DFT results

Q: What does PBEsol on rescaled r²SCAN geometries give for a free-standing 0.67 nm thick (010) film of NiSi in Pnma (4 atomic layers, with 3.5 F atoms/nm² adsorbed in an ordered layer on the top face, 300 K, current along [100]) (remark: not checked against measurements)?
A: The width-normalised Sharvin conductance GSh/W is 4.61 G₀/nm, the ballistic conductance normalised to cross-sectional area is 0.537 ×10¹⁵ S/m², the ballistic conductance per area normalized to the bulk value is 0.821, the electrical conductivity normalized to the bulk value for the same constant relaxation time is 0.496 and the ballistic conductance relative to the clean film along the same crystal direction is 0.779.

Task: estimate the r²SCAN on r²SCAN+rVV10 geometries result for a C atom (in C2F3O2; bonded to 2 O and C) of the adsorbed product of the step OH* + CF3COOH → O2CCF3* + H2O on hydroxylated (001) surface of anatase TiO2 with 4.7 terminal OH groups per nm² (adsorbed at a surface density of 0.78 × 10¹⁴ per cm²) (remark: the real surface's full reconstruction is left out; the product may have lower forms).
Answer: C Bader charge (ground state) 1.77 e

Q: What does transition-state theory on rev-vdW-DF2//r²SCAN+rVV10 give for the reaction Ru(tmm)(CO)3 → C7H5O3Ru* + H* (by C-H scission; Ru(tmm)(CO)3 = tricarbonyl(trimethylenemethane)ruthenium) at a full inhibitor layer of aniline (bound by aniline → C6H6N* + ½ H2; 2.0 per nm²) on clean Co(0001) (at a gas pressure of 10 Pa, in a 1.47 nm² simulation cell) (remark: not checked against measurements; from a constrained structure, not a true saddle; the inhibitors move aside, over an unknown barrier; the top may be a constrained point on the way into the layer; with estimated vibrations)?
A: The Ea(from adsorbed state, 250 °C) in the Arrhenius rate law is 0.58 eV, the log10(k/s⁻¹) from the adsorbed state at 250 °C is 6.4, the log10 of the backward rate constant (s⁻¹) at 250 °C is -8.6 and the log10 of the reaction probability at 250 °C is -8.6.

Q: What does detailed balance with unit sticking on optB88-vdW//rev-vdW-DF2 give for the AlH2I adsorbate on the Al/Sc-terminated Al3Sc(111) facet (remark: the same calculation in rev-vdW-DF2 missed its lab check on binding energies; some starts fell apart, so it may be short-lived)?
A: The common logarithm of the desorption rate coefficient k_des in s⁻¹ at 200 °C is -2.7, the common logarithm of the desorption rate coefficient k_des in s⁻¹ at 300 °C is 0.7 and the common logarithm of the desorption rate coefficient k_des in s⁻¹ at 400 °C is 3.0.

Q: What does r²SCAN-D4//ωB97X-D3(BJ) give for gaseous GaMe2(CH2Ph) (name: (benzyl)dimethylgallium) (remark: not checked against measurements)?
A: The adiabatic IP is 7.20 eV, the adiabatic electron affinity (AEA) is 0.37 eV and the VDE (anion) is 1.07 eV.

Task: estimate the hybrid DFT (HSE06) result for an As dangling bond (backed by one As, one Ga and one In) near the interface of Al2O3 on As-terminated In0.5Ga0.5As(001) (0.9 Å into the In0.5Ga0.5As from interface 1, the upper As-terminated (001) face of In0.5Ga0.5As against Al2O3) (remark: one site in one model).
Answer: net spin polarization N↑ − N↓ in charge state -1 0.00 μ_B, shortest interatomic distance from the As atom to a bonded neighbour, Ga, charge state -1 2.514 Å and intrinsic atomic orbital (IAO) partial charge of As in charge state -1 -0.21 e

Task: estimate the HSE06 ΔSCF result for a Si atom (bonded to 4 C at 1.84 to 1.92 Å; 1.8 Å from the defect's centre; 1.3 Å into the 4H-SiC from the interface at the C face (000-1) of 4H-SiC) at a C dangling bond (backed by three Si) (charge 0; spin moment 1 μB; 0.9 Å into the 4H-SiC from the interface at the C face (000-1) of 4H-SiC) in a stack of SiO2 on the polar faces of 4H-SiC (model 2) (remark: atoms' shifts narrowly missed their lab check; one small model of the interface; the mean of any spin-split line; the frozen core made Si's shifts 12% too large in test molecules).
Answer: Si 2p chemical shift relative to the same atom in the absence of the defect -0.01 eV

Task: estimate the r²SCAN-D4//ωB97X-D3(BJ) result for gaseous ZnEt2(thf) (name: diethyl(tetrahydrofuran)zinc) (remark: not checked against measurements).
Answer: vertical ionisation energy (VIE) 7.63 eV and adiabatic IP 6.85 eV

Task: estimate the rev-vdW-DF2 result for the band of the twist of NH2 bonded to two Si (mixed with the Mo-N stretch of N bonded to Mo and Si; the higher in wavenumber of 2 such; one mode per cell) at the reacting site after the step N-MoF5* + N2H4 → N-MoF4(NHNH2)* + HF (earlier: MoF6 binds at N-H and loses F as HF; one surface proton had also moved) on β-Si3N4(0001) with 6.0 NH2/nm² and 6.0 NH/nm² (lateral cell size 1.5 nm²) (remark: not checked against measurements; the product may have lower forms).
Answer: IIR per cell (E ⊥ surface) 18 km/mol

Task: estimate the rev-vdW-DF2//r²SCAN+rVV10 result for GaN(0001), with NH2 on three in four of the top Ga atoms and NH3 on the rest, after replacing 8.6 NH2 per nm² by F (1.05 nm² cell) (remark: the polar slab has an unscreened field).
Answer: shift of the vacuum level from the unmodified surface, relative to the potential deep in the slab 1.93 eV

Task: estimate the DFT (r2SCAN) result for C at a substitutional site in diamond-cubic germanium (at the measured lattice, charge 0, Td symmetry, atom: the defect's C, with 4 Ge as neighbours).
Answer: highest local vibrational mode (LVM) frequency with only this atom allowed to move 494 cm^-1, second-highest vibrational wavenumber from the single-atom partial Hessian (all other atoms frozen) 494 cm^-1 and Einstein wavenumber along the softest principal axis (all other atoms fixed) 494 cm^-1

Task: estimate the optB88-vdW//rev-vdW-DF2 result for the reaction SiClI* → SiI* + Cl* on Si-terminated C49-TiSi2(021) (axes a < c < b) (remark: not checked against measurements).
Answer: surface reaction energy ΔE, each adsorbate in its own cell -0.63 eV

Task: estimate the DFT (PBEsol) result for HfO2:La,P (9.38 and 9.38 cat%, respectively) in the monoclinic P21/c phase (fully relaxed, single Hf26La3P3O64 SQS).
Answer: mean strain-clamped static permittivity, electronic plus ionic 20.0, smallest principal component of the clamped static dielectric tensor 17.3, intermediate principal value of the clamped static dielectric tensor 20.0 and highest principal component of the static clamped-strain permittivity 22.8

Q: What does DFT (PBEsol) give for Vac_{In}-mediated Zn_{In} diffusion in bixbyite indium oxide (path: the lowest for long-range travel, charge -4) (remark: the pair may not be bound; a rival form or path lies close; not checked against measurements)?
A: The lowest principal component of the activation elastic dipole tensor, transition state minus the orientation average of the ground state (positive if the crystal expands) is -3.5 eV, the intermediate principal component of the activation elastic dipole, saddle point minus orientation-averaged ground state (positive if it expands the crystal) is 1.7 eV and the maximum eigenvalue of the elastic dipole difference P_saddle − ⟨Pgs⟩, with ⟨ ⟩ the average over orientations (positive = expansive) is 10.6 eV.

Task: estimate the r²SCAN+rVV10 result for a C atom (in CHO2; bonded to H and 2 O) of reacted HCOOH (split into CHO2 (on Hf) and H (on O)) on amorphous HfO2 surface at a coverage of 6.7 OH per nm² (adsorbed at a surface density of 0.84 × 10¹⁴ per cm²) (remark: one small patch, and a learned potential made the glass; other products may be lower).
Answer: r(C-H) 1.10 Å, d_min(C–O) 1.25 Å, maximum bond distance r_max(C–O) 1.26 Å and height above the topmost non-hydrogen atom of the adsorbate-free surface -0.7 Å

Q: What does detailed balance with unit sticking on r²SCAN+rVV10//rev-vdW-DF2 give for (CH3)3CNH2 adsorbed on Al-terminated Al3Ta(110) (remark: the same calculation in rev-vdW-DF2 missed its lab check on binding energies)?
A: The common logarithm of the desorption rate coefficient k_des in s⁻¹ at 200 °C is 4.8, the common logarithm of the desorption rate coefficient k_des in s⁻¹ at 300 °C is 6.9 and the common logarithm of the desorption rate coefficient k_des in s⁻¹ at 400 °C is 8.4.